First-principles data

DFT-PBE run on orthorhombic SrCaZrPtO6 (No. 47) (remark: doubtful) finished: density of states N(E) averaged over approximately EF ± 0.2 eV = 0.230 states/eV per atom
DFT (LDA) run on cubic Mg4ReN4 (No. 215) finished: density of states N(E) averaged over approximately EF ± 0.2 eV = 0.883 states/eV per atom, maximum local spin moment = 0.032 μB
DFT (r2SCAN) run on HfZrMo2N4 (Pmm2), +2% biaxial strain in the (001) plane, other dimensions held finished: density of states N(E) averaged over approximately EF ± 0.2 eV = 0.255 states/eV per atom, strain-induced change in total energy = 18.78 meV per atom, average in-plane stress (tensile positive) = 13.47 GPa
SCAN run on Cr2AlB2 MAB phase finished: density of states N(E) averaged over approximately EF ± 0.2 eV = 0.532 states/eV per atom
DFT-PBE run on LaPd2 (P6/mmm) finished: density of states N(E) averaged over approximately EF ± 0.2 eV = 0.587 states/eV per atom, ⟨vF⟩ = 4.372 10⁵ m/s
DFT-PBEsol run on orthorhombic ZrV3N4 (No. 65) (remark: not the ground state) finished: density of states N(E) averaged over approximately EF ± 0.2 eV = 0.709 states/eV per atom, spin polarization around the Fermi energy = 28.34 %, maximum local spin moment = 0.690 μB
DFT (r2SCAN) run on monoclinic CoCdSb2S2 (No. 6) finished: density of states N(E) averaged over approximately EF ± 0.2 eV = 0.175 states/eV per atom
WC run on hcp Ru (P63/mmc) finished: density of states N(E) averaged over approximately EF ± 0.2 eV = 0.810 states/eV per atom
DFT (r2SCAN) run on delta-niobium nitride finished: density of states N(E) averaged over approximately EF ± 0.2 eV = 0.475 states/eV per atom, ⟨vF⟩ = 8.495 10⁵ m/s
LAK run on rutile WO2 (P42/mnm) finished: density of states N(E) averaged over approximately EF ± 0.2 eV = 0.323 states/eV per atom
DFT-PBEsol run on orthorhombic La2PdNiGa4 (No. 38) finished: density of states N(E) averaged over approximately EF ± 0.2 eV = 0.667 states/eV per atom
DFT (r2SCAN) run on GeIn2Te4, sheet, +0.75% biaxial strain in its plane finished: density of states N(E) averaged over approximately EF ± 0.2 eV = 0.192 states/eV per atom, strain-induced change in total energy = 0.891 meV per atom, mean in-plane 2D stress (positive = tensile) = 0.820 N/m